Simulation summary

crystal & theory & Al–H interatomic distance for the bond undergoing reaction in the second reactant [Å] & Mayer bond order of the reacting Al-H bond in the second reactant & Hirshfeld atomic charge q(Al) in the second reactant [e] \\
\hline
vapor-phase ligand metathesis of RuHCl3 with AlH3 giving RuH2Cl2 and AlH2Cl & ωB97X-D3(BJ) & 1.59 & 0.95 & 0.49 \\